Simulation summary

Task: estimate the PET-MAD-S 1.6 (machine-learned potential) result for Ag2SeTe2Ti (space group Cmc21, #36).
Answer: formation energy -0.47 eV per atom

Q: What does DFT (r2SCAN) give for Hf2Pt6Sr3Ti (space group Cmmm, #65)?
A: The formation energy is -0.95 eV per atom.

Q: What does hybrid DFT (HSE06) give for Ba2LuSbO6 (space group Fm-3m) (remark: doubtful: it includes the strain energy of another functional's geometry)?
A: The formation energy is -2.80 eV per atom.

Task: estimate the SCAN result for AuKSe2 (space group P4/mbm, #127).
Answer: formation energy -0.74 eV per atom

Q: What does WC give for Sc7Sn4Zr (space group I-42m, #121) (remark: doubtful: it includes the strain energy of another functional's geometry)?
A: The formation energy is -0.61 eV per atom.

Q: What does MS-PBEl give for S3SeSnW (space group P3m1, #156) (remark: doubtful: it includes the strain energy of another functional's geometry)?
A: The formation energy is -0.21 eV per atom.

Q: What does WC give for Al3In3PSb5 (space group P3m1, #156) (remark: doubtful: it includes the strain energy of another functional's geometry)?
A: The formation energy is -0.11 eV per atom.

Task: estimate the optB88-vdW result for HfTe (space group Pnma, #62).
Answer: formation energy -0.71 eV per atom